Calculations on the 237Np Mössbauer spectrum of Rb2CdNp3S8 (Cm) with r²SCAN+rVV10 yield a mean isomer shift against NpAl2 of -4 mm/s.